First-principles data

AgCrS4Zr (No. 8) was studied in r2SCAN with spin–orbit coupling, where its local orbital moment on Cr for spin quantisation along the a axis equals -0.020 μB and its orbital magnetic moment of chromium with spins along the b axis equals -0.018 μB.
Within r2SCAN with spin–orbit coupling, Ge2HfMn2 (No. 139) is found to have a manganese orbital moment m_orb for S ∥ c of 0.020 μB, a local orbital moment on Hf for spin quantisation along the a axis of -0.028 μB and a local orbital moment on Mn for spin quantisation along the a axis of 0.038 μB.